Computed values

Within DFT (r2SCAN), SnFe10Ge in C2/m, no. 12 is found to have a density of states within about 0.4 eV of the Fermi level of 0.590 states/eV per atom, a spin polarisation near the Fermi level of -42.45 % and a largest spin moment on one atom of 2.790 μB.

AlNi8 in I4/mmm, no. 139 was studied in DFT (PBEsol), where its formation energy equals -0.18 eV per atom.

Within hybrid DFT (HSE06), Sn2CaSrO6 in P4/mmm, no. 123 is found to have a calculated smallest direct gap of 3.362 eV and a median energy of the optical transitions of 10.47 eV.

Within DFT (PBEsol), PdScLiGe in P-43m, no. 215 ((111) in-plane biaxial strain of -0.5%) is found to have a calculated band gap of 0.00 eV.

Zr2Hf2CN3 in R-3m, no. 166 was studied in DFT (PBEsol), where its density of states within about 0.2 eV of the Fermi level equals 0.291 states/eV per atom.

K2PdF3Br in Amm2 was studied in DFT (PBEsol), where its volume equals 19.9 Å³ per atom.

Within MACE-MPA-0 (machine-learned potential), Sn2BiScBa2O9 in Cmmm, no. 65 is found to have a volume of 14.2 Å³ per atom.

PbTi2N in R-3m, no. 166 was studied in DFT (PBEsol), where its elastic Debye temperature equals 351.9 K.